Task: estimate the r2SCAN+U result for Cu1 Gd3 O6 in P-1 (temperature: 300, grain: 50) (remark: without scattering by spins).
Answer: largest eigenvalue of κ_lat (r2SCAN+U, phonon BTE, T = 300 K) 3.88 W/m-K, κ_l,avg (300 K, isotopically pure, BTE, r²SCAN+U) 3.48 W/m-K, lattice thermal conductivity along the a axis at room temperature from the Boltzmann transport equation with r2SCAN+U 3.86 W/m-K, lattice thermal conductivity along the b axis at room temperature (BTE, r2SCAN+U) 3.54 W/m-K and phonon thermal conductivity in the c direction at room temperature from the BTE with r2SCAN+U force constants 3.05 W/m-K

Task: estimate the DFT-r2SCAN result for Dy1 Pt2 Si1 in Pnma.
Answer: average volume per atom 17.4 Å3/atom

Q: What does Boltzmann equation in PET-MAD, on a structure that the potential relaxed and DFT didn't give for La2InTe in Cmcm (temperature: 300) (remark: without scattering by electrons; metallic, and in good metals electrons carry most of the heat; the lattice part leaves out scattering by electrons, so may be too high)?
A: The bb component of the lattice thermal conductivity tensor at room temperature (BTE with MLIP force constants) is 3.07 W/m-K and the lattice thermal conductivity along the c axis at room temperature (BTE, MLIP) is 8.42 W/m-K.

Task: estimate the r2SCAN with independent particles and HSE06's gap, at 589 nm result for Ca2Hf3O8 in C2/m (gap: HSE06, wavelength: 589, thickness: 500).
Answer: n at 589 nm (for ħω < direct E_g) 1.91 and double refraction at 589 nm (if that is longer than the direct-gap wavelength) 0.089

Task: estimate the DFT-r2SCAN result for a (111) slab of Sn5 Sr3 in Cmcm.
Answer: surface energy 0.50 J m-2

Task: estimate the DFT-r2SCAN result for In5 Pd2 Sc4 in Pbam.
Answer: compression modulus 84 GPa

Task: estimate the phonons alone in PBEsol, at 300 K result for Sb1 Sn5 Te4 in I4/mmm.
Answer: 300 K mean free path of conduction electrons 7.1 nm

Q: What does DFT-r2SCAN give for K4 Se4 Sn1 in Pnma?
A: The ε_inf is 3.79.

Q: What does Meep, on r2SCAN with the gap of HSE06 give for NiOsF6 in R-3?
A: The WGP extinction ratio at 248 nm is 7.8 dB and the wire-grid transmittance T at λ = 248 nm is 58 %.

Task: estimate the DFT-HSE06 result for rocksalt cadmium oxide.
Answer: calculated direct band gap 2.27 eV
As measured, CdO (Fm-3m) has a smallest direct gap of 2.29 eV (polycrystal, Burstein-shifted, degenerate n-type, 0.9-1.6e20 electrons per cm3, photocurrent quantum-yield spectra).

Q: What does DFT-r2SCAN give for Br1 Tb1 Te1 in Pmmn?
A: The E_f is -1.89 eV atom⁻¹.

Task: estimate the r2SCAN+rVV10 result for Al1 In1 S3 in P6_1.
Answer: DOS effective mass of electrons m_de 1.17 m_0, valence-band DOS effective mass 8.03 m_0, closest approach in energy of the next band to the lowest conduction band in the vicinity of the CBM 0.14 eV, lightest principal electron mass 0.75 m_0, m*_e along the heaviest axis 0.79 m_0 and magnitude of the exchange splitting of the conduction band edge 0.00 eV